Calculated properties

Gd₂CCl (R3̄m), (112̄0) slab, t_film = 7.3 Å by DFT (r2SCAN) → density of states within about 0.2 eV of the Fermi energy 0.221 states/eV per atom, spin polarisation near the Fermi level 92.89 %, maximum spin magnetic moment on a single atom 7.118 Bohr magnetons
Zr₂Ga (P6₃/mmc) by DFT (PBEsol) → density of states within about 0.2 eV of the Fermi energy 0.921 states/eV per atom
Mg₂Y₃In (P3̄m1) by r²SCAN+SOC → density of states within about 0.2 eV of the Fermi energy 0.801 states/eV per atom
LaIrSn (P6̄2m), (101̄0) slab, t_film = 19.3 Å by hybrid DFT (HSE06) → density of states within about 0.2 eV of the Fermi energy 0.606 states/eV per atom
ordered Hf₀.₅Ti₀.₅NbGe (I4mm), (100) slab, t_film = 5.7 Å by DFT (PBEsol) → density of states within about 0.2 eV of the Fermi energy 1.110 states/eV per atom
Ta₂MoSi₂ (P4/mbm), (100) slab, t_film = 9.8 Å by hybrid DFT (HSE06) → density of states within about 0.2 eV of the Fermi energy 0.319 states/eV per atom
Ni6In2SnSb (P-6m2) by DFT (LDA) → density of states within about 0.2 eV of the Fermi energy 0.595 states/eV per atom
Hf₄MoPd (P4/mmm), (110) slab, t_film = 7.0 Å by optB88-vdW → density of states within about 0.2 eV of the Fermi energy 1.059 states/eV per atom
PdCd, (110) film, approximately 11 Å thick, with Hg on the outermost Cd sites by TM (remark: doubtful) → density of states within about 0.2 eV of the Fermi energy 0.452 states/eV per atom
ScZrIn (I4mm), (100) surface, 8.2 Å film by r²SCAN+D3(BJ) → density of states within about 0.2 eV of the Fermi energy 1.032 states/eV per atom
Ta₃WRu₂ (Imma), (001) slab, t_film = 20.1 Å by DFT (r2SCAN) → density of states within about 0.2 eV of the Fermi energy 0.592 states/eV per atom
CoNiSi (Pnma), (001) slab, t_film = 10.5 Å by DFT (LDA) → density of states within about 0.2 eV of the Fermi energy 0.955 states/eV per atom
ScAgAs2, (101) film, about 11 Å thick (on the ordered crystal's own axes), with Pd for the outermost Ag by DFT (PBEsol) → density of states within about 0.2 eV of the Fermi energy 0.444 states/eV per atom
TaS₅ (P2₁/m), sheet, 2-layer by r²SCAN+D3(BJ) → density of states within about 0.2 eV of the Fermi energy 0.257 states/eV per atom
CuGaGe (F4̄3m), (110) slab, t_film = 10.2 Å by PBEsol+D3 → density of states within about 0.2 eV of the Fermi energy 0.413 states/eV per atom
Mn₃Zn₂Ga₂ (C2/m), (100) slab, t_film = 4.5 Å by hybrid DFT (HSE06) → density of states within about 0.2 eV of the Fermi energy 0.463 states/eV per atom, maximum spin magnetic moment on a single atom 3.917 Bohr magnetons
BaZn₂Al (R3̄m), (112̄0) slab, t_film = 8.8 Å by DFT (PBEsol) → density of states within about 0.2 eV of the Fermi energy 0.709 states/eV per atom
Sr2CaIr (Pnma), (010) surface, 4.8 Å film by DFT (PBEsol) (remark: doubtful) → density of states within about 0.2 eV of the Fermi energy 0.556 states/eV per atom
SrAg₂Zn (R3m) by r²SCAN+rVV10 → density of states within about 0.2 eV of the Fermi energy 0.412 states/eV per atom, average vF 7.871 10⁵ m/s
Ba₃Mg₂ (P4/mmm) by DFT (LDA) → density of states within about 0.2 eV of the Fermi energy 1.105 states/eV per atom
FeIrPt6 (I4/mmm), (100) surface, 7.7 Å film by hybrid DFT (HSE06) → density of states within about 0.2 eV of the Fermi energy 0.520 states/eV per atom, spin polarisation near the Fermi level -24.60 %, maximum spin magnetic moment on a single atom 3.805 Bohr magnetons
TaNbMoMn (F4̄3m), (110) slab, t_film = 8.8 Å by DFT (PBEsol) → density of states within about 0.2 eV of the Fermi energy 0.988 states/eV per atom
alpha-Nb₂C (Pnma), (010) slab, t_film = 7.7 Å by r²SCAN+SOC → density of states within about 0.2 eV of the Fermi energy 0.630 states/eV per atom
CoCuSn₄, (11-20) film, ~9 Å thick ({110} of the parent cubic lattice), outermost Sn replaced by Al by DFT (r2SCAN) (remark: doubtful) → density of states within about 0.2 eV of the Fermi energy 0.500 states/eV per atom
Y₂PdGe (P2₁/m) by DFT (PBEsol) → density of states within about 0.2 eV of the Fermi energy 0.430 states/eV per atom, GH 42.35 GPa, VRH Young's modulus 109.5 GPa, isotropic Poisson ratio (VRH) 0.293, longitudinal acoustic velocity (polycrystalline average) 4.659 km s⁻¹, vt (polycrystal) 2.522 km s⁻¹
BaAu₆Ge (R3̄m) by WC → density of states within about 0.2 eV of the Fermi energy 0.328 states/eV per atom
TiNbSi₄ (C2/m), (100) slab, t_film = 13.6 Å by hybrid DFT (HSE06) → density of states within about 0.2 eV of the Fermi energy 0.440 states/eV per atom
BaIrSnGe (P4/nmm), (100) surface, 4.2 Å film by DFT (r2SCAN) (remark: doubtful) → density of states within about 0.2 eV of the Fermi energy 0.438 states/eV per atom
MnPdNiGa (I4̄m2) by r²SCAN+rVV10 → density of states within about 0.2 eV of the Fermi energy 0.385 states/eV per atom, average vF 6.447 10⁵ m/s, spin polarisation near the Fermi level -0.73 %, maximum spin magnetic moment on a single atom 3.904 Bohr magnetons
quaternary Heusler MnRhCoSn (F-43m), (110) surface, 8.6 Å film by hybrid DFT (HSE06) → density of states within about 0.2 eV of the Fermi energy 0.337 states/eV per atom, spin polarisation near the Fermi level -0.88 %, maximum spin magnetic moment on a single atom 4.305 Bohr magnetons
Ca3NiIn3Ge2 (P-62m), (10-10) surface, 12.6 Å film by r²SCAN+rVV10 → density of states within about 0.2 eV of the Fermi energy 0.504 states/eV per atom
Cu₂SiTe₃ (Imm2), (100) slab, t_film = 6.3 Å by hybrid DFT (HSE06) → density of states within about 0.2 eV of the Fermi energy 0.676 states/eV per atom